Computed values

trigonal NaInNpBr6 (space group P-31c, No. 163); hybrid DFT (HSE06); calculated band gap 1.4 eV
orthorhombic barium tellurite (space group Pnma, No. 62); DFT (r2SCAN); electron mass (along b) 1.3 m_e; electron mass (along c) 1.4 m_e; electron mass (along a) 4.2 m_e
monoclinic Cu3AuAl2 (space group C2/m, No. 12); DFT (r2SCAN); unscreened plasma energy of free electrons 6.44 eV; least unscreened plasma energy over polarisations 5.68 eV; lowest plasmon 16.47 eV; plasmonic quality −ε1/ε2 at 633 nm 0.61; sunlight absorbed by an opaque piece 29 %; daylight through a 10 nm film 24 %
monoclinic Gd2ZnGa3 (space group Cm, No. 8); DFT (r2SCAN); volume 20 Å³/atom
Hg2VF8 (space group C2/m); r2SCAN+U; hole mass (at 13° from c) 22 m_e; hole mass (at 13° from the normal to the bc plane) 26 m_e
chalcopyrite MgSiP2 (space group I-42d); DFT (r2SCAN); bulk over shear modulus 2.10; longitudinal sound speed 7.54 km/s; transverse sound speed 4.07 km/s; mean sound speed 4.54 km/s; Debye temperature 491 K; minimum lattice thermal conductivity 1.2 W/(m K)
monoclinic Ba2Ga3Bi2 (space group C2/m, No. 12); r2SCAN+rVV10; reflectance (450 nm) 49 %; reflectance (550 nm) 47 %; reflectance (633 nm) 47 %; reflectance (650 nm) 48 %
monoclinic Ti2FeSb (space group P2_1/m, No. 11); DFT (r2SCAN); volume 17 Å³/atom
K2Be(C2O4)2 (space group Pnma); DFT (r2SCAN); field gradient Vzz (K) -0.89 ×10²¹ V/m²; field gradient's asymmetry (K) 0.25; quadrupole coupling size (K) 1.30 MHz; highest NQR line (K) 0.656 MHz; field gradient Vzz (Be) -0.25 ×10²¹ V/m²; field gradient's asymmetry (Be) 0.00
Y6NiBr10 (space group P-1); r2SCAN+rVV10; elastic constant (C24) -0.2 GPa; elastic constant (C25) -1.2 GPa; elastic constant (C26) -9.1 GPa; elastic constant (C34) -10.1 GPa; elastic constant (C35) -5.7 GPa; elastic constant (C36) 1.4 GPa
tetragonal Sc5Co2Te (space group I4/mcm, No. 140); DFT (r2SCAN); volume 20 Å³/atom
orthorhombic Sc2Pd2In (space group Immm, No. 71); DFT (r2SCAN); interband ε2 (3 eV) 12; interband ε2 (5 eV) 8.5
Mn(N2H5)2(SO4)2 (space group P-1); r2SCAN+U+rVV10; shear modulus 19.3 GPa; Young's modulus 50.3 GPa; Poisson ratio 0.30; density 2.39 g/cm³; hydrostatic bulk modulus 40.2 GPa; universal anisotropy index 1.7
monoclinic SrCuSbOSe2 (space group P2_1/m, No. 11); DFT (r2SCAN); electron mass (along b) 0.16 m_e; electron mass (along a) 1.6 m_e; electron mass (normal to the ab plane) 11 m_e
tetragonal ZrPt6Al (space group P4/mmm, No. 123); DFT (r2SCAN); elastic constant (C11) 328 GPa; elastic constant (C12) 193 GPa; elastic constant (C13) 202 GPa; elastic constant (C33) 330 GPa; elastic constant (C44) 119 GPa; elastic constant (C66) 113 GPa
monoclinic MnFe2(PO4)3 (space group Pm, No. 6); r2SCAN+U; formation energy -2.2 eV/atom